Computed values

We ran DFT-HSE06 on the $\mathrm{Va_{O}}$–$\mathrm{Li_{Zn}}$ center in ZnO and found that its metastable transition level above valence band (+1/0) is 2.45 eV, its metastable transition level below conduction band (+1/0) is 0.08 eV, its metastable transition level above valence band (0/-1) is 1.99 eV and its metastable transition level below conduction band (0/-1) is 0.54 eV.
When the $\mathrm{Va_{La}}$–$\mathrm{Y_{La}}$ center in hexagonal La$_{2}$O$_{3}$ is calculated with DFT-r2SCAN, the metastable transition level above valence band (-2/-3) is 0.51 eV.
We ran DFT-r2SCAN on C on O's site next to Sn on Ga's site in beta-Ga2O3 (space group C2/m) and found that its metastable transition level above valence band (+4/+3) is 0.80 eV, its metastable transition level above valence band (+3/+2) is 1.25 eV, its metastable transition level above valence band (+2/+1) is 0.58 eV, its metastable transition level above valence band (+1/0) is 2.15 eV and its metastable transition level above valence band (0/-1) is 2.40 eV.
We ran PBE0 on the $\mathrm{Va_{N}}$–$\mathrm{O_{N}}$ center in AlN (remark: O_N–v_N(+4) may not be converged) and found that its metastable transition level above valence band (+4/+3) is 0.88 eV.
We ran DFT-HSE06 on the $\mathrm{H_{i}}$–$\mathrm{Zn_{Al}}$ center in corundum (Al$_{2}$O$_{3}$) and found that its metastable transition level above valence band (0/-1) is 6.81 eV, its metastable transition level below conduction band (0/-1) is 1.30 eV, its metastable transition level above valence band (-1/-2) is 5.26 eV and its metastable transition level below conduction band (-1/-2) is 2.85 eV.
When the $\mathrm{La_{Hf}}$–$\mathrm{La_{Hf}}$ center in HfZrO$_{4}$ (space group No. 7) (an ordered alloy) is calculated with DFT-HSE06 (remark: the host may rearrange around La_Hf–La_Hf(+2); La_Hf–La_Hf can rearrange into a lower defect), the metastable transition level above valence band (+2/+1) is 0.54 eV and the metastable transition level below conduction band (+2/+1) is 5.04 eV.
When Ca on Ga's site next to a vacancy of Ga in wurtzite GaN (space group P63mc) is calculated with DFT-r2SCAN (remark: the host may rearrange around Ca_Ga–v_Ga(-1); Ca_Ga–v_Ga can rearrange into a lower defect), the metastable transition level above valence band (-1/-2) is 1.57 eV.
We ran DFT-r2SCAN on Sn on Hf's site next to interstitial N in monoclinic HfO2 (space group P21/c) (remark: Sn_Hf–N_i(+5) may not be converged) and found that its metastable transition level above valence band (+5/+4) is -0.39 eV.
When the $\mathrm{Ca_{Zr}}$–$\mathrm{C_{O}}$ center in baddeleyite (ZrO$_{2}$) is calculated with DFT-HSE06 (remark: the host may rearrange around C_O–Ca_Zr(+1)), the metastable transition level above valence band (+1/0) is 3.46 eV and the metastable transition level below conduction band (+1/0) is 1.74 eV.
When a vacancy of O next to a vacancy of O in α-quartz SiO2 (space group P3221) is calculated with DFT-HSE06 (remark: v_O–v_O(+2) may not be converged), the metastable transition level above valence band (+3/+2) is 1.22 eV, the metastable transition level below conduction band (+3/+2) is 6.57 eV, the metastable transition level above valence band (+2/+1) is 3.57 eV and the metastable transition level below conduction band (+2/+1) is 4.22 eV.
When $\mathrm{Si_{Y}}$ in bixbyite Y$_{2}$O$_{3}$ is calculated with PBE0, the metastable transition level above valence band (+1/0) is 5.34 eV and the metastable transition level above valence band (0/-1) is 4.76 eV.
When the $\mathrm{H_{i}}$–$\mathrm{O_{N}}$ center in β-Si$_{3}$N$_{4}$ is calculated with DFT-r2SCAN, the metastable transition level above valence band (-1/-2) is 4.25 eV and the metastable transition level above valence band (-2/-3) is 4.85 eV.
We ran DFT-HSE06 on the $\mathrm{H_{i}}$–$\mathrm{N_{O}}$ center in rutile GeO$_{2}$ (remark: N_O–H_i(+4) may not be converged) and found that its metastable transition level above valence band (+5/+4) is 0.07 eV, its metastable transition level below conduction band (+5/+4) is 3.67 eV, its metastable transition level above valence band (+4/+3) is 0.42 eV and its metastable transition level below conduction band (+4/+3) is 3.32 eV.
When the $\mathrm{C_{O}}$–$\mathrm{Al_{In}}$ center in c-In$_{2}$O$_{3}$ is calculated with DFT-HSE06 (remark: Al_In–C_O(+6) may not be converged), the metastable transition level above valence band (+6/+5) is 1.78 eV and the metastable transition level below conduction band (+6/+5) is 0.82 eV.
We ran DFT-r2SCAN on the $\mathrm{H_{i}}$–$\mathrm{Sn_{Ge}}$ center in zinc-blende SiGe (an ordered alloy) and found that its metastable transition level above valence band (0/-1) is 0.20 eV.
When the $\mathrm{O_{P}}$–$\mathrm{O_{P}}$ center in GaP is calculated with DFT-r2SCAN, the metastable transition level above valence band (+2/+1) is 0.58 eV and the metastable transition level above valence band (-1/-2) is 1.74 eV.
We ran DFT-r2SCAN on the $\mathrm{H_{i}}$–$\mathrm{N_{O}}$ center in Si$_{2}$N$_{2}$O (space group No. 36) and found that its metastable transition level above valence band (-1/-2) is 3.61 eV.
We ran DFT-r2SCAN on the $\mathrm{Va_{As}}$–$\mathrm{Cu_{Ga}}$ center in GaAs (remark: the host may rearrange around Cu_Ga–v_As(-3)) and found that its metastable transition level above valence band (-2/-3) is 1.05 eV.
We ran DFT-HSE06 on the $\mathrm{N_{O}}$–$\mathrm{N_{O}}$ center in anatase (TiO$_{2}$) (remark: a level of N_O–N_O may be missing) and found that its metastable transition level above valence band (-1/-2) is 1.83 eV and its metastable transition level below conduction band (-1/-2) is 1.81 eV.
When the $\mathrm{Va_{O}}$–$\mathrm{Al_{Ga}}$ center in InGaZnO$_{4}$ (space group No. 10) (an ordered alloy) is calculated with DFT-r2SCAN, the metastable transition level above valence band (+2/+1) is 1.80 eV and the metastable transition level above valence band (+1/0) is 1.19 eV.
When the $\mathrm{La_{Zr}}$–$\mathrm{F_{O}}$ center in ZrSiO$_{4}$ (space group No. 141) is calculated with DFT-r2SCAN (remark: F_O–La_Zr(-2) has rearranged away from the named sites; the host may rearrange around F_O–La_Zr(-2)), the metastable transition level above valence band (-1/-2) is 4.49 eV.
When the $\mathrm{H_{i}}$–$\mathrm{La_{Hf}}$ center in HfSiO$_{4}$ (space group No. 141) is calculated with DFT-HSE06, the metastable transition level above valence band (0/-1) is 6.40 eV, the metastable transition level below conduction band (0/-1) is 0.84 eV, the metastable transition level above valence band (-1/-2) is 3.66 eV and the metastable transition level below conduction band (-1/-2) is 3.58 eV.
When Pt on Si's site next to S on Si's site in diamond cubic Si (space group Fd-3m) is calculated with DFT-HSE06, the metastable transition level above valence band (-1/-2) is 0.80 eV and the metastable transition level below conduction band (-1/-2) is 0.34 eV.